Computed values

reaction MoCp2* → Mo(cyclo[CCHCHCHCH])(Cp)* + H* on Mo(321) by harmonic transition-state theory on optB88-vdW//rev-vdW-DF2 (remark: the same calculation in rev-vdW-DF2 missed its lab check on barriers) -> log10(kf/s⁻¹) at 200 °C 9.3, log10(kf/s⁻¹) at 300 °C 10.1, log10(kf/s⁻¹) at 400 °C 10.6, base-10 logarithm of the per-site reverse rate constant in s⁻¹ at 300 °C and unit coverages 2.8
surface reaction RuCl2(CO)3(ads) + H(ads) → RuCl(CO)3(ads) + HCl(ads) on Ru(0001) by harmonic transition-state theory on r2SCAN+rVV10//rev-vdW-DF2 (remark: the same calculation in rev-vdW-DF2 missed its lab check on barriers; only an estimate, as no saddle converged) -> log10 of the forward reaction rate per site in s⁻¹ at unit coverages and 200 °C -7.4, log10 of the forward reaction rate per site in s⁻¹ at unit coverages and 300 °C -3.8, log10 of the forward reaction rate per site in s⁻¹ at unit coverages and 400 °C -1.3, base-10 logarithm of the per-site reverse rate constant in s⁻¹ at 300 °C and unit coverages 6.3
reaction Mo(N(CH3)2)2(NH2)* → Mo(N(CH3)2)(NH2)* + N(CH3)2* on Mo/N-terminated β-Mo2N(001) by harmonic transition-state theory on r2SCAN+rVV10//rev-vdW-DF2 (remark: the same calculation in rev-vdW-DF2 missed its lab check on barriers) -> log10(kf/s⁻¹) at 200 °C 7.3, log10(kf/s⁻¹) at 300 °C 7.9, log10(kf/s⁻¹) at 400 °C 8.4, base-10 logarithm of the per-site reverse rate constant in s⁻¹ at 300 °C and unit coverages 7.4
reaction H2* + Br* → HBr* + H* on Si-terminated hexagonal MoSi2(10-11) by harmonic transition-state theory on RPBE//rev-vdW-DF2 (remark: the surface itself rearranges; DFT didn't follow the whole path) -> log10 of the forward reaction rate per site in s⁻¹ at unit coverages and 200 °C -3.0, log10 of the forward reaction rate per site in s⁻¹ at unit coverages and 300 °C -0.8, log10 of the forward reaction rate per site in s⁻¹ at unit coverages and 400 °C 0.7
reaction Rh(C2H4)2(Cp)* → Rh(C2H4)2* + (Cp)* on Rh(111) by harmonic transition-state theory on rev-vdW-DF2 (remark: this method missed its lab check on barriers; the path may rise further; only an estimate, as no saddle converged) -> log10(kf/s⁻¹) at 200 °C 8.0, log10(kf/s⁻¹) at 300 °C 8.9, log10(kf/s⁻¹) at 400 °C 9.6, base-10 logarithm of the per-site reverse rate constant in s⁻¹ at 300 °C and unit coverages -7.9, log10 of the reactive sticking coefficient at 300 °C 0.0
reaction Ni(CH3CH(CH2)NCHCHNCH(CH3)CH3)(iPr-dad)* → Ni(iPr-dad)* + CH3CH(CH2)NCHCHNCH(CH3)CH3* on Ni-terminated δ-Ni2Si(100) (axes b < a < c), iPr-dad: 1,4-diisopropyl-1,4-diazabutadiene by harmonic transition-state theory on RPBE//rev-vdW-DF2 (remark: the barrier may be too low, as DFT didn't follow the whole path) -> log10(kf/s⁻¹) at 200 °C 12.6, log10(kf/s⁻¹) at 300 °C 12.8, log10(kf/s⁻¹) at 400 °C 13.0, base-10 logarithm of the per-site reverse rate constant in s⁻¹ at 300 °C and unit coverages 3.5
F-transfer step from adsorbed SiHF2 to the Ir(111) surface, SiHF2* → SiHF* + F* by harmonic transition-state theory on optB88-vdW//rev-vdW-DF2 (remark: the same calculation in rev-vdW-DF2 missed its lab check on barriers) -> log10(kf/s⁻¹) at 200 °C -1.9, log10(kf/s⁻¹) at 300 °C 0.5, log10(kf/s⁻¹) at 400 °C 2.3, base-10 logarithm of the per-site reverse rate constant in s⁻¹ at 300 °C and unit coverages 10.1
the reaction ScCl* → Sc* + Cl* on Al/Sc-terminated Al3Sc(111) precovered with 13.8 Al per nm², 1.16 nm² cell by harmonic transition-state theory on RPBE//rev-vdW-DF2 -> log10(kf/s⁻¹) at 200 °C -4.9, log10(kf/s⁻¹) at 300 °C -1.9, log10(kf/s⁻¹) at 400 °C 0.2, base-10 logarithm of the per-site reverse rate constant in s⁻¹ at 300 °C and unit coverages 11.6